Simulation summary

pristine cobalt (0001) substrate, surface Co atom (bonded to 9 Co, and to I of the adsorbate; level with the adsorbate-free surface's top heavy atom; one of 10 alike) beside reacted SiI4 (split into Si (on Co) and 4 × I (on Co)), 1.19 nm⁻² coverage by r²SCAN+rVV10 (remark: other products may be lower) -> shortest Co–Co bond 2.40 Å, longest Co-Co bond distance 2.51 Å, cobalt–iodine bond distance to the adsorbate 2.61 Å